Computed values

Crystal & Space group & System & Functional & Remark & Result \\
\hline
CrAlF₆ & R3̄, no. 148 & Pb_Al defect, 1 in every 4 substituted & PBEsol & - & net spin moment of the cell 11 μB; largest spin moment on one atom 2.493 μB \\
CoNi₃ & R3̄m, no. 166 & (101̄0) surface plane, 6.4-Å-thick slab & r²SCAN & - & net magnetic moment 1.05 μB per atom \\
ordered Hf₀.₂₅Zr₀.₂₅Ti₀.₅N & P4mm, no. 99 & Nb_Ti defect (site 2 of 2), 1 in every 8 substituted & AM05 & - & density of states within about 0.4 eV of the Fermi level 0.392 states/eV per atom \\
Ti₂PtSi₂ & P4/mbm, no. 127 & - & r²SCAN & - & bulk modulus 181 GPa \\
MgZrN₂ & I4₁/amd, no. 141 & (1 0 1) surface plane, 8.0-Å-thick slab & r2SCAN+SOC & - & electron affinity 2.44 eV \\
Sn₂Ge₅Se₂Te₅ & Cm, no. 8 & V_Ge[0] defect (site 1 of 5), 42-atom supercell, referenced to the pure elements & PET-MAD-S 1.6 (machine-learned potential) & - & formation energy -0.16 eV \\
ordered MgTe₀.₅S₀.₅ & Cm, no. 8 & - & HSE06 & - & calculated band gap 2.81 eV \\
PdNi₄Cu₄ & I4/mmm, no. 139 & (1 1 0) surface plane, 10.7-Å-thick slab & PBEsol & - & surface energy 2.48 J/m² \\
Ga2TeS & Cm & - & r2SCAN+D3(BJ) & - & shear modulus (Hill average) 16.93 GPa; Young's modulus (Hill average) 42.55 GPa; Poisson's ratio (Hill average) 0.257 \\
SrCdSbBr & R3̄m, no. 166 & Cdᵢ[0] defect, 32-atom supercell, referenced to the pure elements & rev-vdW-DF2 & - & formation energy 1.21 eV \\
InGa₂BAs₄ & R3m, no. 160 & (112̄0) surface plane, 3.9-Å-thick slab & SevenNet-l3i5 (machine-learned potential) & - & surface energy 0.24 J/m² \\
ordered Sn₃.₅Ge₀.₅Si₃C & Pm, no. 6 & - & r²SCAN & - & density 4.811 g/cm³; mean distance to the nearest neighbour 2.337 Å; lattice constant a 7.023 Å; lattice constant b 4.043 Å; lattice constant c 13.52 Å; β of the conventional cell 99.91 ° \\
LaTl₂P₂S₇ & C2/m, no. 12 & - & PBEsol & - & calculated widest gap near the Fermi level 1.898 eV; calculated gap between filled and empty levels 1.898 eV \\
ZrTi₂Al₅ & I4/mmm, no. 139 & Si_Al defect (next to 8 Al and 4 Zr), 1 in every 25 substituted & r²SCAN & - & density of states within about 0.4 eV of the Fermi level 0.480 states/eV per atom \\
Hf₂Ni₂Si₃ & P2₁/m, no. 11 & Ge_Si defect (3-fold site), 1 in every 12 substituted & BEEF-vdW & doubtful: it includes the strain energy of another functional's geometry & substitution energy 0.62 eV \\
BaAl₂Ti₂O₈ & P3̄, no. 147 & (101̄1) surface plane, 8.2-Å-thick slab & SevenNet-l3i5 (machine-learned potential) & - & surface energy 0.73 J/m² \\
TiMnSb & Pnma, no. 62 & (0 0 1) surface plane, 11.7-Å-thick slab & BLYP & doubtful & net magnetic moment 0.85 μB per atom \\
ScIrCoIn & F4̄3m, no. 216 & - & PBEsol & - & lowest optical phonon at the zone centre (negative if imaginary) 161.2 cm⁻¹ \\
Ag₆SiSO₈ & I4₁/amd, no. 141 & - & PBEsol & - & formation energy -0.96 eV per atom \\
Cs₂NbI₆ & Fm3̄m, no. 225 & - & LDA & - & volume 37.9 Å³ per atom \\
In₂Ga₅As₅Sb₂ & Cm, no. 8 & - & r²SCAN & - & lattice constant a 7.264 Å; lattice constant b 4.194 Å; lattice constant c 24.14 Å \\
CoAg2Cu & Pmm2 & Mn substituting for Cu, 25% Mn & v2-sregTM & - & density of states within about 0.4 eV of the Fermi level 0.596 states/eV per atom; spin polarisation near the Fermi level -47.13 %; net spin moment of the cell 11.11 μB; largest spin moment on one atom 3.821 μB \\
LaYCoIn & Cmc2₁, no. 36 & - & r²SCAN & - & formation energy -0.27 eV per atom \\
BaRh₂Sb & R3̄m, no. 166 & (101̄0) surface plane, 5.2-Å-thick slab & EV93 & - & calculated band gap 0.00 eV \\
LaY5As6 & C2/m & neutral As interstitial, 36-atom cell, from the pure elements & HSE06 & doubtful: it includes the strain energy of another functional's geometry & formation energy 3.12 eV \\
Sc₃P & Pnma, no. 62 & - & r²SCAN & - & formation energy -0.92 eV per atom \\
Mn3Rh2Se8 & C2/m & - & HISS & not the ground state & density of states within about 0.4 eV of the Fermi level 0.128 states/eV per atom; spin polarisation near the Fermi level 97.94 %; largest spin moment on one atom 4.673 μB \\
Pt₃AuZn₂ & P4/mmm, no. 123 & - & r²SCAN & - & density of states within about 0.4 eV of the Fermi level 0.313 states/eV per atom \\
Pb₃Sn₂S₄Se & C2, no. 5 & - & HSE06 & doubtful: the cells may differ in a second way, such as a distortion that only some of them made, so their differences needn't come from the stated change & calculated widest gap near the Fermi level 0.265 eV \\
CaPd₄Au₈ & C2/m, no. 12 & Auᵢ[0] defect, 26-site supercell & r²SCAN & - & largest shift of a host atom 1.998 Å \\
NiTi & Pnma, no. 62 & (0 1 0) surface plane, 4.1-Å-thick slab & HSE06 & doubtful: it includes the strain energy of another functional's geometry & surface energy 2.23 J/m² \\
AgCuF₆ & R3̄, no. 148 & - & r²SCAN & - & volume 12.5 Å³ per atom \\